CsTi3O6 (space group C2/m) by r2SCAN → average surface energy of the equilibrium crystal shape 0.53 J/m2, percentage of total facet area from the dominant form in the equilibrium morphology 39 %, flatness of the equilibrium crystal habit 2.08, elongation ratio of the Wulff shape 1.44, sphericity of the Wulff shape 0.79, formation energy E_f of 5 nm NPs -3.055 eV per atom
NbAcO4 (space group #13) by r2SCAN → average surface energy of the equilibrium crystal shape 0.73 J/m2, percentage of total facet area from the dominant form in the equilibrium morphology 40 %, flatness of the equilibrium crystal habit 1.1, elongation ratio of the Wulff shape 1.47, sphericity of the Wulff shape 0.88, formation energy E_f of 5 nm NPs -3.319 eV per atom
W4V5S (space group #63) by PBEsol → average surface energy of the equilibrium crystal shape 2.43 J/m2, percentage of total facet area from the dominant form in the equilibrium morphology 44 %, flatness of the equilibrium crystal habit 1.71, elongation ratio of the Wulff shape 1.03, sphericity of the Wulff shape 0.86, formation energy E_f of 5 nm NPs 0.002 eV per atom
Bi3SnTi6Cs (space group #12) by r2SCAN+rVV10 → average surface energy of the equilibrium crystal shape 0.38 J/m2, percentage of total facet area from the dominant form in the equilibrium morphology 74 %, flatness of the equilibrium crystal habit 5.18, elongation ratio of the Wulff shape 1, sphericity of the Wulff shape 0.59, formation energy E_f of 5 nm NPs -0.260 eV per atom
Zn2Ni8Sr5NaSi2 (space group #164) by r2SCAN+rVV10 → average surface energy of the equilibrium crystal shape 0.62 J/m2, percentage of total facet area from the dominant form in the equilibrium morphology 62 %, flatness of the equilibrium crystal habit 3.24, elongation ratio of the Wulff shape 1, sphericity of the Wulff shape 0.72, formation energy E_f of 5 nm NPs -0.131 eV per atom
La2MgO2 (space group I4/mmm) by r2SCAN → average surface energy of the equilibrium crystal shape 0.62 J/m2, flatness of the equilibrium crystal habit 1.17, elongation ratio of the Wulff shape 1, sphericity of the Wulff shape 0.91, formation energy E_f of 5 nm NPs -2.327 eV per atom
Ga4La3ClF (space group #160) by r2SCAN+rVV10 → average surface energy of the equilibrium crystal shape 0.70 J/m2, percentage of total facet area from the dominant form in the equilibrium morphology 52 %, flatness of the equilibrium crystal habit 2.76, elongation ratio of the Wulff shape 1, sphericity of the Wulff shape 0.79, formation energy E_f of 5 nm NPs -1.465 eV per atom
Hf6O11F2 (space group #2) by r2SCAN → average surface energy of the equilibrium crystal shape 0.52 J/m2, percentage of total facet area from the dominant form in the equilibrium morphology 74 %, flatness of the equilibrium crystal habit 5.41, elongation ratio of the Wulff shape 1.15, sphericity of the Wulff shape 0.56, formation energy E_f of 5 nm NPs -3.709 eV per atom